1. Sc<sub>2</sub>CH<sub>2</sub> (space group P-3m1): r2SCAN ΔE<sub>f</sub> -0.74 eV/atom
2. Li4SmTb3Se8 (space group R-3m): r2SCAN shifted to the HSE06 gap ordinary-ray index of refraction at a wavelength of 589 nm 2.73, c-axis refractive index at 589 nm 2.57
3. Cs2Te3 (space group Cmc21): HSE06 computed band gap 1.16 eV
4. Hf<sub>2</sub>MoSi<sub>2</sub> (space group P4/mbm): r2SCAN shear modulus 118 GPa, modulus of elasticity in tension 292 GPa, Poisson ratio (ν) 0.23, volumetric mass density 10.2 g cm⁻³, bulk modulus −V(∂P/∂V) 182 GPa, A<sub>U</sub> 0.24
5. MgSi<sub>16</sub>O<sub>32</sub> (space group P2/m): r2SCAN cell volume per atom 16.9 Å³/atom
6. C<sub>13</sub>H<sub>19</sub>Cl<sub>2</sub>NO (space group P-1): r2SCAN+rVV10 average partial charge on carbon by Bader partitioning 0.11 e, average partial charge on hydrogen by Bader partitioning 0.10 e, average partial charge on oxygen by Bader partitioning -1.18 e, average partial charge on nitrogen by Bader partitioning -1.09 e, average partial charge on chlorine by Bader partitioning -0.50 e
7. SrV(BO<sub>3</sub>)<sub>2</sub> (space group P-1): r2SCAN+U EFG tensor eigenvalue V<sub>zz</sub> for Sr -3.23 ×10²¹ V/m², η<sub>Q</sub>(Sr) 0.65, Sr quadrupolar coupling constant C<sub>Q</sub> (absolute value) 23.8 MHz, Sr NQR frequency ν<sub>NQR</sub> (highest line) 3.83 MHz, EFG tensor eigenvalue V<sub>zz</sub> for V 6.93 ×10²¹ V/m², η<sub>Q</sub>(V) 0.32
8. C12H19N3O3 (space group P21): r2SCAN+rVV10 average partial charge on carbon by Bader partitioning 0.31 e, average partial charge on hydrogen by Bader partitioning 0.20 e, average partial charge on oxygen by Bader partitioning -1.28 e, average partial charge on nitrogen by Bader partitioning -1.23 e